DFT results

## gaseous SeMe
ωB97M-V//PBE0-D3(BJ) results
multiplicity of the most stable spin state: 2

## gaseous NbOCl2⁻, anion of: dichlorooxoniobium
ωB97M-V//ωB97X-D3(BJ) results
remark: a ground state's spin is unsure
GS spin multiplicity: 3

## gaseous WOF2⁻, anion of: difluorooxotungsten
ωB97M-V//ωB97X-D3(BJ) results
GS spin multiplicity: 2

## gaseous NF2⁻, anion of: nitrogen difluoride
ωB97M-V//ωB97X-D3(BJ) results
GS spin multiplicity: 1

## gaseous Mo(CO)5(PH3)
ωB97M-V//PBE0-D3(BJ) results
multiplicity of the most stable spin state: 1

## gaseous RuO2F⁻, anion of: fluorodioxoruthenium
ωB97M-V//ωB97X-D3(BJ) results
GS spin multiplicity: 1

## gaseous Nb(NMe2)2⁺, cation of: bis(dimethylamido)niobium
ωB97M-V//ωB97X-D3(BJ) results
GS spin multiplicity: 3

## gaseous IrI4, name: iridium tetraiodide
ωB97M-V//ωB97X-D3(BJ) results
GS spin multiplicity: 2